Simulation summary

Q: What does r²SCAN give for Zn replacing Hf near the interface of an amorphous HfO₂ layer on amorphous In₃GaZn₂O₈ (6-coordinated site (all O) in amorphous In₃GaZn₂O₈, 0.1 Å away from interface 1) (remark: one site in one model; shallow levels aren't counted)?
A: The equilibrium charge state for E_F = E_VBM of a-In₃GaZn₂O₈ is 0.00 e and the most stable charge state when E_F lies at the CBM of a-In₃GaZn₂O₈ is -2 e.

Q: What does HISS give for V_O with added S near the a-Al₂O₃/a-In₃GaZn₂O₈ interface (within non-crystalline In₃GaZn₂O₈, 0.4 Å from interface no. 1) (remark: one site in one model; shallow levels aren't counted; the passivant doesn't stay bonded at the defect; includes a wider rearrangement of the stack; a more oxidized form may be more stable; its depth differs with its charge)?
A: The equilibrium charge state for E_F = E_VBM of a-In₃GaZn₂O₈ is 6 e.